DFT results

Task: estimate the r2SCAN+rVV10 result for the reaction As-As + H2 → As-H + H-As of one molecule with one As-As bond in amorphous As2Se3 (at one 2.51 Å bond picked for a low transition state and as typical, with the attacked As bonded to 1 Se and 2 As, and the leaving As to 2 Se and 1 As at angles of 89° and 107° to the bond, with the molecule beside it, before it reacts) (remark: a learned potential made the glass).
Answer: r(As_attacked···As_leaving) 2.51 Å, interatomic distance from the attacked As center to the attacking H of the reacting molecule 6.22 Å, internuclear distance r between the attacking and transferred H atoms of the molecule 0.75 Å and distance between the leaving As and the transferred H 6.71 Å